Simulation summary

Formula, System, Method, Remark, Result
zinc blende AlN co-doped with 8.33% In and 8.33% Lu on the cation sites, "zero pressure, one Al40In4Lu4N48 SQS", LDA, not checked against measurements, a lattice parameter 4.447 Å
Ge(110):H with one H per top Ge, "etch step (*Ge)(*GeH)2GeI + I(g) → (*GeH)2GeI2 + *Ge• (I• breaking the Ge-Ge back bond), 1.36 nm^2 surface supercell", rev-vdW-DF2//r2SCAN+rVV10, r2SCAN+rVV10 missed its lab check on barriers; semilocal DFT tends to lower or remove radicals' barriers; without the halogen atom's spin-orbit coupling, saddle-point energy relative to the separated reactants -0.41 eV
clean Ni(111), "ordered monolayer of the carboxylic acid C5H10O2 (R-COOH → RCOO* + ½ H2, R = butyl)", rev-vdW-DF2, this kind of calculation missed its lab check, "grafting density giving the lowest per-molecule energy (of 3.85, 4.81 and 5.5) 4.81 molecules/nm²"
OH on I-precovered Mo(321) (6.3 I/nm²), cell cross-section 1.11 nm^2, r2SCAN+rVV10//rev-vdW-DF2, the same calculation in rev-vdW-DF2 missed its lab check on clean surfaces, ΔE_form (ref. H2O(g) and H2(g)) -1.36 eV; change in adsorption energy relative to the clean surface (positive = weaker binding) 0.62 eV